According to PET-OMat-S (machine-learned potential), the (311) surface of diamond-cubic Ge in Fd-3m (8.7 Å film, hydrogen-capped) has a surface formation energy with respect to the bulk and H2 molecules of 0.390 J/m^2.
According to PBE, C(10-11) surface in R-3, no. 148 (hydrogen-terminated film, 10.2 Å thick) (remark: doubtful: it includes the strain energy of another functional's geometry) has a surface formation energy with respect to the bulk and H2 molecules of -1.608 J/m^2.
According to PW91, Si5Sn(010) surface in Imm2, no. 44 (hydrogen-terminated film, 11.9 Å thick) (remark: doubtful: it includes the strain energy of another functional's geometry) has a surface formation energy with respect to the bulk and H2 molecules of 0.124 J/m^2.
At the LDA level, ordered Ge0.8Si0.2(100) surface in C2/m, no. 12 (hydrogen-terminated film, 5.7 Å thick) (remark: doubtful: the cell's symmetry or starting geometry may have kept it from a lower structure) shows a surface formation energy with respect to the bulk and H2 molecules of 0.323 J/m^2.